{"compound": "an N dangling bond (backed by two Si and one Ga) with S in place of the N near the interface of Si3N4 on the polar faces of GaN", "system": "1.4 Å into the amorphous Si3N4 from interface 1, the Ga face, (0001), of GaN against Si3N4", "method": "hybrid DFT (HSE06)", "remark": "one site in one model; not checked against measurements", "passivation reaction energy (negative if exothermic) exchanging atoms with orthorhombic S8 and N2 molecules (Fermi level at mid-gap of GaN) [eV]": -1.07}